compound & space group & case & method & remark & result \\
\hline
rhombohedral FrCrSe2 & R3m & - & HSE12s & - & directional harmonic mean hole mass ⟨1/m_h*⟩⁻¹ 0.507 m_0; maximum site-projected spin moment 3.318 Bohr magnetons \\
monoclinic Ge2SnF8 & C2/m & ultrathin sheet, 2L & r2SCAN+rVV10+SOC & - & directional harmonic mean hole mass ⟨1/m_h*⟩⁻¹ 2.569 m_0 \\
Cs2IBr3 & Cm & - & WC & doubtful & directional harmonic mean hole mass ⟨1/m_h*⟩⁻¹ 1.812 m_0 \\
orthorhombic LuScInF7 & Immm & - & vdW-DF-C09 & - & directional harmonic mean hole mass ⟨1/m_h*⟩⁻¹ 3.106 m_0 \\
CsK2CdF5 & Immm & - & DFT-PBEsol & doubtful & directional harmonic mean hole mass ⟨1/m_h*⟩⁻¹ 1.892 m_0 \\
cubic RbPbBr3 & Pm-3m & - & DFT-PBEsol & - & directional harmonic mean hole mass ⟨1/m_h*⟩⁻¹ 0.132 m_0 \\
monoclinic Sn4PtS5Se5 & Cm & ultrathin sheet, 1 ML & rev-vdW-DF2 & - & directional harmonic mean hole mass ⟨1/m_h*⟩⁻¹ 0.469 m_0 \\
rhombohedral LiMnCl3 & R-3 & - & DFT-HSE06 & doubtful & directional harmonic mean hole mass ⟨1/m_h*⟩⁻¹ 1.986 m_0 \\